{"compound": "MgSe/In0.4375Al0.5625P on In0.3125Ga0.6875As(110)", "method": "HSE06 + SOC", "remark": "this method failed a lab check: barrier for electrons", "conduction band step from MgSe to In0.4375Al0.5625P [eV]": -0.201}
{"compound": "monoclinic Ba2ZnO3(001) grown on cubic GaAs(100)", "method": "r2SCAN+rVV10", "separation work [J/m²]": 1.12, "shortest nearest-neighbor distance across the interface [Å]": 1.85, "potential step due to the interface dipole [eV]": -2.19}
{"compound": "In0.75Ga0.25As/In0.3125Al0.6875As0.9375P0.0625 on In0.25Al0.75As(001)", "method": "HSE06 + SOC", "conduction band step from In0.75Ga0.25As to In0.3125Al0.6875As0.9375P0.0625 [eV]": 0.959, "valence band step from In0.3125Al0.6875As0.9375P0.0625 to In0.75Ga0.25As [eV]": 0.499, "theoretical E_g(In0.75Ga0.25As) [eV]": 0.468, "theoretical E_g(In0.3125Al0.6875As0.9375P0.0625) [eV]": 1.93}
{"compound": "In0.1875Al0.0625Ga0.75N–AlN heterointerface on Al0.3125Ga0.6875N(10−10)", "method": "HSE06 + SOC", "conduction band step from In0.1875Al0.0625Ga0.75N to AlN [eV]": 1.60, "theoretical E_g(In0.1875Al0.0625Ga0.75N) [eV]": 2.76, "theoretical E_g(AlN) [eV]": 5.32}
{"compound": "tetragonal Ni2B(211) grown on cubic ZnS(110)", "method": "r2SCAN+rVV10", "remark": "this method failed a lab check: work of separation", "separation work [J/m²]": 1.57}
{"compound": "ordered In0.5Ga0.5N", "space_group": "#33", "method": "r2SCAN+rVV10", "cell volume per atom [Å³/atom]": 13.2}
{"compound": "trigonal BaMg2P2(0001) on top of cubic Si(111), lattice match 2", "method": "r2SCAN+rVV10 with HSE06 band edges", "valence band step from Si to BaMg2P2 [eV]": -1.16, "conduction band step from Si to BaMg2P2 [eV]": -0.521}
{"compound": "rock-salt KF(100) grown on cubic LiCl(100)", "method": "r2SCAN+rVV10", "separation work [J/m²]": 0.358, "shortest nearest-neighbor distance across the interface [Å]": 2.69, "potential step due to the interface dipole [eV]": -2.05}
{"compound": "cubic AlAs(110) on top of rhombohedral RbLaO2(10-14)", "method": "r2SCAN+rVV10 with HSE06 band edges", "valence band step from RbLaO2 to AlAs [eV]": 0.986, "conduction band step from RbLaO2 to AlAs [eV]": -1.78}
{"compound": "W2Mo2Re", "space_group": "#139", "method": "GGA-PBEsol", "cell volume per atom [Å³/atom]": 15.3}
{"compound": "Ca2Sm2MgMn4As4O4", "space_group": "I4/mmm", "method": "r²SCAN", "cell volume per atom [Å³/atom]": 17.1}
{"compound": "Mg2Zn2InNS4", "space_group": "Pca21", "method": "HSE06", "theoretical band gap [eV]": 1.60}
{"compound": "cubic NaBr(110) grown on cubic CdTe(110), lattice match 2", "method": "r2SCAN+rVV10", "separation work [J/m²]": 0.188, "shortest nearest-neighbor distance across the interface [Å]": 2.88, "potential step due to the interface dipole [eV]": -0.457}
{"compound": "bilayer with In2Se3-oct on top of SiH", "method": "r2SCAN+rVV10 with HSE06 band edges", "remark": "unreliable, as it has next to no gap", "conduction band step from SiH to In2Se3-oct [eV]": -2.58}
{"compound": "hexagonal Ti(0001) grown on orthorhombic MgGeN2(100)", "method": "r2SCAN+rVV10", "shortest nearest-neighbor distance across the interface [Å]": 1.91, "potential step due to the interface dipole [eV]": 1.25}
{"compound": "cubic TiN(100) grown on orthorhombic YGe(001)", "method": "r2SCAN+rVV10", "separation work [J/m²]": 1.13, "shortest nearest-neighbor distance across the interface [Å]": 2.42, "CPD [eV]": -0.405}
{"compound": "cubic GaP(110) on top of triclinic HfZrO4(001) [baddeleyite (001)]", "method": "r2SCAN+rVV10 with HSE06 band edges", "valence band step from HfZrO4 to GaP [eV]": 2.41, "conduction band step from HfZrO4 to GaP [eV]": -0.746}
{"compound": "bilayer with HfS3 on top of MoTeSe", "method": "HSE06 with r2SCAN's spin-orbit shift", "theoretical E_g(MoTeSe) [eV]": 1.59, "theoretical E_g(HfS3) [eV]": 1.94}
{"compound": "Pnma CaTiO3(001) on Pnnm RuSb2(110)", "method": "r2SCAN+rVV10", "separation work [J/m²]": 0.547, "shortest nearest-neighbor distance across the interface [Å]": 2.12, "potential step due to the interface dipole [eV]": -0.922}
{"compound": "F-43m BeTe(100) on Pbca ZnAs(010)", "method": "r2SCAN+rVV10", "separation work [J/m²]": 0.617, "shortest nearest-neighbor distance across the interface [Å]": 2.20, "potential step due to the interface dipole [eV]": 0.521}
{"compound": "Fm-3m HgF2(111) on Fd-3m Si(111)", "method": "r2SCAN+rVV10", "separation work [J/m²]": 2.83, "shortest nearest-neighbor distance across the interface [Å]": 1.63, "potential step due to the interface dipole [eV]": 2.05}
{"compound": "hexagonal Ti(0001) grown on cubic SrO(100)", "method": "r2SCAN+rVV10", "remark": "this method failed a lab check: work of separation", "separation work [J/m²]": 1.43}
{"compound": "cubic SrF2(111) grown on orthorhombic BaI2(001)", "method": "r2SCAN+rVV10", "separation work [J/m²]": 0.287, "shortest nearest-neighbor distance across the interface [Å]": 2.51, "potential step due to the interface dipole [eV]": -0.460}
{"compound": "LaTaO4/GaN interface", "method": "r2SCAN with hybrid band edges", "remark": "a learned potential made the glass; this method failed a lab check: barrier for electrons", "conduction band offset (LaTaO4 relative to GaN) [eV]": 1.68}
{"compound": "La(001) on CaF2(110) (fluorite structure)", "method": "r2SCAN+rVV10", "remark": "this method failed a lab check: a work of adhesion's change between two substrates", "ideal work of separation (W_sep) [J/m²]": 0.710, "adhesion energy W_ad (capped at twice the metal's surface energy) [J/m²]": 0.713, "equilibrium contact angle [degrees]": 98.7}
{"compound": "Ni(001) on BaO-ended BaZrO3(001) (cubic perovskite structure)", "method": "r2SCAN+rVV10 with HSE06 band edges", "n-type Schottky barrier [eV]": 1.75}
{"compound": "TaOs4Al3", "space_group": "#139", "method": "r²SCAN", "enthalpy of formation [eV atom⁻¹]": -0.55}
{"compound": "cubic GeTe(100) on top of cubic GaSb(110)", "method": "r2SCAN+rVV10 with HSE06 band edges", "valence band step from GaSb to GeTe [eV]": 0.122, "conduction band step from GaSb to GeTe [eV]": -0.211}
{"compound": "cubic ZnGa2O4(110) on top of zinc-blende BeTe(110)", "method": "r2SCAN+rVV10 with HSE06 band edges", "valence band step from BeTe to ZnGa2O4 [eV]": -3.39, "conduction band step from BeTe to ZnGa2O4 [eV]": -1.35}
{"compound": "hexagonal PtSb(10-10)/perovskite KMgH3(100) stack", "method": "r2SCAN+rVV10 with HSE06 band edges", "remark": "this method failed a lab check: a barrier's change between two metals on one substrate", "n-type Schottky barrier [eV]": 1.32, "p-type Schottky barrier [eV]": 2.29}
{"compound": "Fm-3m Ir(111) on F-43m CdS(111)A", "method": "r2SCAN+rVV10", "remark": "this method failed a lab check: work of separation", "separation work [J/m²]": 2.04}
{"compound": "fcc Al(111) grown on cubic Si(111)", "method": "r2SCAN+rVV10", "shortest nearest-neighbor distance across the interface [Å]": 2.50, "potential step due to the interface dipole [eV]": -0.576}